B2 HfCo (Pm-3m) was studied in PBE (remark: not the ground state; doubtful), where its density of states within about 0.2 eV of the Fermi level equals 0.863 states/eV per atom, its spin polarisation near the Fermi level equals -1.60 % and its largest spin moment on one atom equals 0.925 μB.
Within HSE03, KBa3Ru2O9 (P63/mmc) is found to have a theoretical widest gap near the Fermi level of 1.605 eV, a theoretical gap between filled and empty levels of 0.000 eV and a largest spin moment on one atom of 1.232 μB.
Within PBE, a (001) film of RbBH4 (about 10 Å thick (on the ordered crystal's own axes)) is found to have an electron affinity of 0.9 eV.
A (010) thin film of Zn₂Al₃ (about 14 Å thick ({110} on the underlying cubic axes), with In for the outermost Al) was studied in PBEsol+D3(BJ), where its theoretical band gap equals 0.0 eV.